Calculated properties

formula; symmetry; system; method; remark; result; measured
MnCuPt8Pd6; #65; -; DFT-r2SCAN; -; net magnetic moment μ 0.36 Bohr magnetons per atom; -
L12 VPd3; -; -; DFT-HSE06; doubtful; heat of formation -0.44 eV per atom; -
MgNiO3; R-3; -; DFT-PBEsol; doubtful; electron effective mass m* 3.76 m_0; -
tetragonal rubidium calcium fluoride; P4/mbm; K at the Rb position, on 1 of 6 sublattice sites; DFT-HSE06; -; "theoretical largest spacing between adjacent energy levels near the Fermi level 8.750 eV; theoretical HOMO-LUMO gap 8.750 eV"; undoped RbCaF3 (Pm-3m): band gap = 10.9 eV
GaAl3Sb4; Cc; Mg substituting for Al (site 1 of 3), 1 in 12; DFT-PBEsol; -; "theoretical largest spacing between adjacent energy levels near the Fermi level 0.863 eV; theoretical HOMO-LUMO gap 0.000 eV"; -
In2GaAlSb4; P-4m2; neutral Ga-on-In antisite, 32-atom cell, from the pure elements; DFT-PBEsol; -; E_form -0.06 eV; -
SrPd2GaSn; #129; -; DFT-PBEsol; -; mean density of states in a window of roughly ±0.4 eV centred on E_F 0.554 states/eV per atom; -
LaCoC(010) slab; #14; 9.4 Å thick film; DFT (LDA); -; work function φ 2.81 eV; -
MnCoZn2; #139; -; SOGGA; -; net magnetic moment μ 1.15 Bohr magnetons per atom; -
Ba2CdSb2; #72; -; DFT-PBEsol; -; heat of formation -0.88 eV per atom; -
Cd4SSe3; #156; silver atom occupying a cadmium lattice site (Ag(Cd)) (site 3 of 8), 1/24 substitution; DFT-HSE06; doubtful; "total magnetization of the cell 0.000 Bohr magnetons; maximum spin magnetic moment on a single atom 0.000 Bohr magnetons"; -
SrZn2F6; #12; -; PET-MAD-S 1.6 (machine-learned potential); -; "isotropic shear modulus μ (Hill approximation) 21.54 GPa; Hill Young's modulus E_H 57.78 GPa; Poisson's ratio (Voigt–Reuss–Hill average) 0.341; v_L (polycrystal) 4.614 km/s; aggregate shear-wave velocity V_S 2.266 km/s; Debye temperature from elastic wave velocities 309.8 K"; -
Ni5O8; #166; -; DFT-r2SCAN; -; "mean density of states in a window of roughly ±0.4 eV centred on E_F 0.399 states/eV per atom; DOS spin polarization near E_F 9.91 %; maximum spin magnetic moment on a single atom 1.672 Bohr magnetons"; -
Mn3B2; #127; -; DFT-PBEsol; -; lowest zone-center optical phonon frequency (negative if imaginary) 203.0 cm⁻¹; -
TiRhAs; #216; -; DFT-PBEsol; -; "single-crystal elastic constant C44 76.17 GPa; Poisson's ratio (Voigt–Reuss–Hill average) 0.345; v_L (polycrystal) 5.778 km/s; aggregate shear-wave velocity V_S 2.812 km/s; Debye temperature from elastic wave velocities 369.7 K"; -
Ag2CuSn; #123; manganese atom occupying a copper lattice site (Mn(Cu)), 1/8 substitution; DFT-PBEsol; -; substitution energy E_sub 0.38 eV; -